ωB97X-D3(BJ) run on gaseous GaH2(hmds)⁺, doublet, cation of: (bis(trimethylsilyl)amido)dihydridogallium finished: Hirshfeld charge on Ga = 0.51 e, Hirshfeld charge on each terminal H atom bonded to the central Ga = -0.07 e, Hirshfeld charge on the bis(trimethylsilyl)amido ligand = 0.64 e, Hirshfeld spin population on the Ga atom = 0.03, spin population (Hirshfeld) of each terminal hydrogen attached to the central gallium = 0.02, Hirshfeld spin population on the bis(trimethylsilyl)amido ligand = 0.93